Computed values

[r2SCAN meta-GGA] InGaZnO4 in a low-density amorphous state at 5.53 g/cm³, H atom (of a hydroxyl; nearest O at 0.967 and 2.27 Å; its O has Zn at 1.96 Å (which has 5 O), In at 2.12 Å (4 O)) at interstitial H (charge -1; as a hydroxyl; nearest metals Zn at 2.4 Å, Ga at 2.5 Å, In at 2.5 Å, In at 2.8 Å and Ga at 3.2 Å) (remark: such values missed their lab check, which had only other elements; a learned potential made the glass; metals trap two of the electrons, and in HSE06 such forms are almost never as stable as charge +1; includes a lasting rearrangement of the glass): C_Q(²H) = 0.295 MHz, electric-field-gradient (EFG) asymmetry η = 0.03